Simulation summary

Calculations on BaHg2 (space group Imma) with r2SCAN+rVV10 yield a ΔEf of -0.60 eV per atom.
Calculations on TiNb2O7 (space group C2/m) with r2SCAN yield a magnetization M of 0.00 μB/atom.
Calculations on Sb2O2(CO3) (space group C2221) with r2SCAN+rVV10 yield a theoretical density of 5.84 g/cm3, a formation energy with respect to competing phases of 98 meV per atom and a cohesive energy Ec of 4.78 eV per atom.
With r2SCAN, we obtain for Mg2OF2 (space group P-3m1) a volume per atom of 10.6 A^3/atom.